Simulation summary

| compound | case | theory | remark | result |
|---|---|---|---|---|
| hydroxylated hexagonal La2O3(0001), with 10.0 OH per nm² | N atom (in C4H13N2OTi; bonded to 2 C and Ti; one of 2 alike) of the adsorbed product of the step O-Ti(NMe2)3* + H2O → O-Ti(NMe2)2(OH)* + HNMe2 (earlier: Ti(NMe2)4 binds at O-H and loses NMe2 as HNMe2), coverage 0.83 per nm² | r²SCAN on r²SCAN+rVV10 geometries | one of several forms of this termination; the surface is metastable, as it has a lower form; the product may have lower forms | Q_Bader of N (ground state) -1.23 e |
| diamond-cubic Ge | substitutional In adjacent to substitutional N, at the measured lattice, charge 0, atom: N with 3 Ge at 2.06 Å and 1 In at 2.34 Å, part of the defect | DFT-r2SCAN | - | QTAIM atomic charge of N in the ground state -1.35 e |
| bare MgO (100) substrate | N atom (bonded to 2 C and Zr) of intact adsorbed Zr(NMe2)4, surface coverage 0.71 nm⁻² | r²SCAN on r²SCAN+rVV10 geometries | - | Q_Bader of N (ground state) -1.25 e; Bader charge on N in the core-hole state, including the charge of the hole -1.21 e; change in adsorbate Bader electron population from the ground state to the core-hole state (overestimates electron transfer) 0.15 |
| adsorbate-free Ru(0001) | N atom (bonded to 2 C and Mo) of intact adsorbed Mo(NtBu)2(NMe2)2, surface coverage 0.63 nm⁻² | r²SCAN on r²SCAN+rVV10 geometries | partly dissociated, with a bond stretched by over 18% | Q_Bader of N (ground state) -1.20 e; Bader charge on N in the core-hole state, including the charge of the hole -1.17 e; change in adsorbate Bader electron population from the ground state to the core-hole state (overestimates electron transfer) 0.78 |
| bare β-Si3N4(10-10) | surface N atom (bonded to 4 Si; 1.9 Å below the adsorbate-free surface's top heavy atom; one of 2 alike) beside reacted AlCl3 (split into AlCl (on N) and 2 × Cl (on Si)), coverage 0.76 per nm² | r²SCAN on r²SCAN+rVV10 geometries | other products may be lower | Q_Bader of N (ground state) -2.29 e; Bader charge on N in the core-hole state, including the charge of the hole -1.75 e |
| hydroxylated α-Al2O3(0001), with 15.3 bridging OH per nm² | N atom (in NH; bonded to H, and to O of the surface; donating an H bond to O) of reacted atomic N (turned into NH (with H from the slab, on O)), coverage 0.73 per nm² | r²SCAN on r²SCAN+rVV10 geometries | other products may be lower; less sure, as electrons probably drifted into a level that the hole pulls down | Bader charge on N in the core-hole state, including the charge of the hole -0.47 e; site-resolved N spin moment after core-hole creation 0.20 Bohr magnetons; change in adsorbate Bader electron population from the ground state to the core-hole state (overestimates electron transfer) 0.91 |
| bare GaN (10-10) substrate | surface N atom (bonded to 3 Ga, and to Si of the adsorbate; 0.1 Å above the adsorbate-free surface's top heavy atom) beside reacted SiHMe3 (split into C2H7Si (on N) and CH3 (on Ga)), surface coverage 1.01 nm⁻² | r²SCAN on r²SCAN+rVV10 geometries | other products may be lower | Q_Bader of N (ground state) -1.88 e; Bader charge on N in the core-hole state, including the charge of the hole -1.50 e |
| (2×1)-reconstructed Si(100) surface with one Si–OH and one Si–H per dimer, all Si–OH on the same side of the row | N atom (bonded to 2 C and Hf; one of 4 alike) of intact adsorbed Hf(NEtMe)4, surface coverage 0.42 nm⁻² | r²SCAN on r²SCAN+rVV10 geometries | the surface is metastable, as it has a lower form; at best metastable, as a reacted form is lower | Q_Bader of N (ground state) -1.27 e; Bader charge on N in the core-hole state, including the charge of the hole -1.20 e; change in adsorbate Bader electron population from the ground state to the core-hole state (overestimates electron transfer) 0.11; spread of the N 1s initial-state shifts across like atoms (highest minus lowest) 0.42 eV |
| wurtzite AlN | Hf atom occupying an Al lattice site adjacent to a N interstitial, charge -2, atom: N with 5 Al at 1.94 to 2.05 Å, 1 Hf at 2.12 Å and 3 N at 2.28 to 2.31 Å, part of the defect | DFT-r2SCAN | - | QTAIM atomic charge of N in the ground state -2.25 e; defect-induced change in the Bader charge on nitrogen 0.15 e |
| rhombohedral AlLaO3 | N atom occupying an O lattice site adjacent to a Sr atom occupying a La lattice site, charge +2, atom: N with 2 O at 1.46 to 1.52 Å, 1 Al at 1.83 Å, 1 La at 2.40 Å and 1 Sr at 2.64 Å, part of the defect | DFT-r2SCAN | - | QTAIM atomic charge of N in the ground state -0.43 e |
| distorted cubic TaN(100) without adsorbates | N atom (bonded to 3 Si, and to Ta of the surface) of intact adsorbed trisilylamine, surface coverage 0.65 nm⁻² | r²SCAN on r²SCAN+rVV10 geometries | the thin slab distorts; the surface is metastable, as it has a lower form; at best metastable, as a reacted form is lower; a bond of the surface opens | Q_Bader of N (ground state) -2.23 e; Bader charge on N in the core-hole state, including the charge of the hole -1.72 e; change in adsorbate Bader electron population from the ground state to the core-hole state (overestimates electron transfer) 0.52 |
| sinoite (Si2N2O) | C atom occupying a N lattice site adjacent to N on the O site, charge state +2 | DFT-r2SCAN | - | atoms-in-molecules (AIM) charge of one nitrogen atom 3.0 Å from the defect's center -2.31 e; atoms-in-molecules (AIM) charge of one nitrogen atom 3.3 Å from the defect's center -2.28 e; average Bader charge of 2 N atoms 3.4 Å from the defect center -2.27 e; atoms-in-molecules (AIM) charge of one silicon atom 3.4 Å from the defect's center 2.99 e; atoms-in-molecules (AIM) charge of one silicon atom 3.6 Å from the defect's center 3.13 e; atoms-in-molecules (AIM) charge of one nitrogen atom 3.6 Å from the defect's center -2.29 e |